DFT results

L12 UIr₃(111) surface (6.9 Å film) was studied in r²SCAN, where its mean distance to the nearest neighbour equals 2.760 Å, its distance between the film's outermost nuclei equals 4.899 Å and its shortest distance between two atoms equals 2.725 Å.
Within PBEsol, the (11-20) surface of wurtzite CdO (P63mc) (7.2 Å film) is found to have a mean distance to the nearest neighbour of 2.136 Å, a distance between the film's outermost nuclei of 5.556 Å and a shortest distance between two atoms of 2.107 Å.
Within r²SCAN, HgSb₂(110) surface (I4₁/amd) (6.2 Å film) is found to have a mean distance to the nearest neighbour of 2.878 Å, a distance between the film's outermost nuclei of 4.081 Å and a shortest distance between two atoms of 2.816 Å.
Within HSE06, Ba₅Bi₂O₂(010) surface (C2/m) (5.5 Å film) is found to have a mean distance to the nearest neighbour of 2.665 Å, a distance between the film's outermost nuclei of 3.314 Å and a shortest distance between two atoms of 2.393 Å.
Within r²SCAN, La₄YGa₅(101) surface (P4/mmm) (14.4 Å film) is found to have a mean distance to the nearest neighbour of 3.045 Å, a distance between the film's outermost nuclei of 14.14 Å and a shortest distance between two atoms of 2.683 Å.
Within r²SCAN, Sc₆Zn₅Si(010) surface (Cmmm) (21.0 Å film) is found to have a mean distance to the nearest neighbour of 2.825 Å, a distance between the film's outermost nuclei of 19.03 Å and a shortest distance between two atoms of 2.787 Å.
Within r²SCAN, the (100) surface of ZnAl (P4/nmm) (9.8 Å film) is found to have a mean distance to the nearest neighbour of 2.681 Å, a distance between the film's outermost nuclei of 8.381 Å and a shortest distance between two atoms of 2.622 Å.
Within r²SCAN, MgLaAg₂(11-20) surface (P6₃/mmc) (9.6 Å film) is found to have a mean distance to the nearest neighbour of 2.926 Å, a distance between the film's outermost nuclei of 7.130 Å and a shortest distance between two atoms of 2.836 Å.
Within HSE06, MgPbS₂(11-20) surface (R-3m) (5.8 Å film) is found to have a mean distance to the nearest neighbour of 2.588 Å, a distance between the film's outermost nuclei of 4.114 Å and a shortest distance between two atoms of 2.436 Å.
A (001) film of NiAu (about 14 Å thick, with Cu for the outermost Au) was studied in PBEsol, where its mean distance to the nearest neighbour equals 2.451 Å, its height between the outermost atoms equals 10.91 Å and its distance from a replaced site to the nearest atom of the rest of the film equals 2.409 Å.
Co₅Ag₃(100) surface (Imm2) (3.9 Å film) was studied in PBEsol, where its mean distance to the nearest neighbour equals 2.374 Å, its distance between the film's outermost nuclei equals 3.046 Å and its shortest distance between two atoms equals 2.119 Å.
Ti₅Rh₄Pd(110) surface (P4/mmm) (8.2 Å film) was studied in r²SCAN, where its mean distance to the nearest neighbour equals 2.571 Å, its distance between the film's outermost nuclei equals 6.927 Å and its shortest distance between two atoms equals 2.468 Å.
A two-dimensional crystal of Pt₂SSe₃ (P2₁/m) (1 layer) was studied in r2SCAN+D3(BJ), where its mean distance to the nearest neighbour equals 2.446 Å, its height between the outermost atoms equals 2.722 Å, its lattice constant a equals 6.311 Å and its lattice constant b equals 7.284 Å.
PbSnS₂(010) surface (C2/m) (4.1 Å film) was studied in r²SCAN, where its mean distance to the nearest neighbour equals 2.638 Å, its distance between the film's outermost nuclei equals 2.152 Å and its shortest distance between two atoms equals 2.606 Å.
Within PBEsol, the (11-20) surface of RbScGeBr6 (P312) (7.0 Å film) is found to have a mean distance to the nearest neighbour of 2.616 Å, a distance between the film's outermost nuclei of 6.248 Å and a shortest distance between two atoms of 2.440 Å.
TiTa(100) surface (Cmmm) (9.3 Å film) was studied in r²SCAN, where its mean distance to the nearest neighbour equals 2.701 Å and its shortest distance between two atoms equals 2.643 Å.
Within HSE06, the (100) surface of MgCdZn3Te5 (Imm2) (8.8 Å film) is found to have a mean distance to the nearest neighbour of 2.662 Å, a distance between the film's outermost nuclei of 7.315 Å and a shortest distance between two atoms of 2.604 Å.
Within r²SCAN, Sc₃Rh₂Ag(110) surface (P4/mmm) (4.5 Å film) is found to have a mean distance to the nearest neighbour of 2.640 Å, a distance between the film's outermost nuclei of 2.332 Å and a shortest distance between two atoms of 2.579 Å.
Y₃AuZn₂(110) surface (P4/mmm) (5.0 Å film) was studied in r²SCAN, where its mean distance to the nearest neighbour equals 2.937 Å, its distance between the film's outermost nuclei equals 3.050 Å and its shortest distance between two atoms equals 2.895 Å.
Ba₄SiGe(11-20) surface (R-3m) (11.1 Å film) was studied in r²SCAN, where its mean distance to the nearest neighbour equals 3.319 Å, its distance between the film's outermost nuclei equals 8.420 Å and its shortest distance between two atoms equals 3.284 Å.
Within r²SCAN, VWRu(100) surface (P4/nmm) (6.1 Å film) is found to have a mean distance to the nearest neighbour of 2.438 Å, a distance between the film's outermost nuclei of 4.412 Å and a shortest distance between two atoms of 2.305 Å.
The (11-20) surface of Sr2NiCuP2 (P-6m2) (5.9 Å film) was studied in r²SCAN, where its mean distance to the nearest neighbour equals 2.464 Å, its distance between the film's outermost nuclei equals 4.222 Å and its shortest distance between two atoms equals 2.154 Å.
Within HSE06, TlHfS₂F(010) surface (P2₁/m) (7.3 Å film) is found to have a mean distance to the nearest neighbour of 2.296 Å, a distance between the film's outermost nuclei of 7.660 Å and a shortest distance between two atoms of 1.907 Å.
Within HSE06, Hf₂N₂Se(010) surface (Immm) (12.3 Å film) is found to have a mean distance to the nearest neighbour of 2.212 Å, a distance between the film's outermost nuclei of 11.10 Å and a shortest distance between two atoms of 2.013 Å.
The (101) surface of Nb5S4 (I4/m) (12.5 Å film) was studied in r²SCAN, where its mean distance to the nearest neighbour equals 2.491 Å, its distance between the film's outermost nuclei equals 11.19 Å and its shortest distance between two atoms equals 2.372 Å.
Within r²SCAN, the (110) surface of Sc5Ru4Rh (P4/mmm) (9.0 Å film) is found to have a mean distance to the nearest neighbour of 2.704 Å, a distance between the film's outermost nuclei of 6.751 Å and a shortest distance between two atoms of 2.674 Å.
SrCaSb(100) surface (I4/mmm) (4.8 Å film) was studied in r²SCAN, where its mean distance to the nearest neighbour equals 3.213 Å, its distance between the film's outermost nuclei equals 3.998 Å and its shortest distance between two atoms equals 3.180 Å.
wurtzite-stannite Cu₂CdGeSe₄(010) surface (13.7 Å film) was studied in HSE06, where its mean distance to the nearest neighbour equals 2.386 Å, its distance between the film's outermost nuclei equals 12.36 Å and its shortest distance between two atoms equals 2.247 Å.
Within r²SCAN, Pt₅PdCu₄(110) surface (P4/mmm) (3.9 Å film) is found to have a mean distance to the nearest neighbour of 2.611 Å, a distance between the film's outermost nuclei of 2.029 Å and a shortest distance between two atoms of 2.589 Å.
Within r²SCAN, Hf₂Ir(100) surface (I4/mmm) (4.9 Å film) is found to have a mean distance to the nearest neighbour of 2.731 Å, a distance between the film's outermost nuclei of 3.183 Å and a shortest distance between two atoms of 2.710 Å.
The (10-10) surface of V2CrB6 (P6/mmm) (8.9 Å film) was studied in PBEsol, where its mean distance to the nearest neighbour equals 1.878 Å, its distance between the film's outermost nuclei equals 7.489 Å and its shortest distance between two atoms equals 1.660 Å.
BaAl₂Ti₂O₈(10-11) surface (P-3) (8.2 Å film) was studied in HSE06, where its mean distance to the nearest neighbour equals 1.790 Å, its distance between the film's outermost nuclei equals 7.198 Å and its shortest distance between two atoms equals 1.668 Å.